First-principles data

## bare Cu(111) surface, Si atom (bonded to 2 F, and to 3 Cu of the surface) of intact adsorbed SiF2, adsorbed at a surface density of 1.14 × 10¹⁴ per cm²
r2SCAN+rVV10 results
bond length Si-F: 1.59 Å
shortest bond length Si-Cu (to the surface): 2.27 Å
longest bond length Si-Cu (to the surface): 2.83 Å
height above the adsorbate-free surface's top heavy atom: 1.9 Å